Calculated properties

Within PET-OMat-S (machine-learned potential), Pt3Ni3GeSi2 (P-6) is found to have an elastic constant C44 of 78.31 GPa.

InPbSe2 (P4/mmm) was studied in AM05, where its enthalpy of formation equals -0.45 eV/atom.